Task: estimate the r²SCAN result for RbIrCdIn2 in P4/mmm.
Answer: minimum Ir–In interatomic distance 2.59 angstrom, minimum Ir–Cd interatomic distance 2.68 angstrom and minimum Rb–Cd interatomic distance 3.66 angstrom

Task: estimate the r²SCAN+rVV10 result for AuSnTe in No. 31.
Answer: minimum Au–Sn interatomic distance 2.74 angstrom and minimum Au–Te interatomic distance 2.82 angstrom

Task: estimate the r²SCAN result for YMn3Si2 in No. 12.
Answer: shortest Si–Si distance 2.37 angstrom, minimum Mn–Si interatomic distance 2.42 angstrom and minimum Y–Si interatomic distance 2.97 angstrom

Task: estimate the r²SCAN result for MnWN2 in No. 57.
Answer: minimum W–N interatomic distance 2.12 angstrom and minimum Mn–N interatomic distance 2.16 angstrom

Q: What does r²SCAN give for HfZrIr2As2 in Pm?
A: The minimum Hf–Ir interatomic distance is 2.63 angstrom, the minimum Ir–As interatomic distance is 2.63 angstrom and the minimum Zr–Ir interatomic distance is 2.65 angstrom.

Task: estimate the r²SCAN result for Nb3V2W3 in No. 71.
Answer: minimum V–W interatomic distance 2.58 angstrom, minimum Nb–V interatomic distance 2.71 angstrom and minimum Nb–W interatomic distance 2.78 angstrom

Task: estimate the r²SCAN result for Ba2Ga3Ge in Pmm2.
Answer: shortest Ga–Ga distance 2.49 angstrom, minimum Ga–Ge interatomic distance 2.54 angstrom, minimum Ba–Ga interatomic distance 3.57 angstrom and minimum Ba–Ge interatomic distance 3.58 angstrom

Q: What does r²SCAN+rVV10 give for Na2PSe2S in No. 12?
A: The minimum P–S interatomic distance is 2.03 angstrom, the minimum P–Se interatomic distance is 2.18 angstrom and the minimum Na–S interatomic distance is 2.88 angstrom.

Task: estimate the r²SCAN+rVV10 result for NaSm2US6 in No. 146.
Answer: minimum U–S interatomic distance 2.62 angstrom, minimum Sm–S interatomic distance 2.75 angstrom and minimum Na–S interatomic distance 2.78 angstrom

Task: estimate the r²SCAN result for La2Rh3PdP4 in No. 115.
Answer: minimum Rh–P interatomic distance 2.36 angstrom, minimum Pd–P interatomic distance 2.50 angstrom and minimum La–P interatomic distance 3.14 angstrom

Q: What does r²SCAN give for Ti3Pd12Ag in No. 123?
A: The minimum Ti–Pd interatomic distance is 2.65 angstrom, the shortest Pd–Pd distance is 2.74 angstrom and the minimum Pd–Ag interatomic distance is 2.76 angstrom.

Q: What does r²SCAN give for MgGa4Al in No. 191?
A: The shortest Ga–Ga distance is 2.63 angstrom and the minimum Mg–Al interatomic distance is 2.93 angstrom.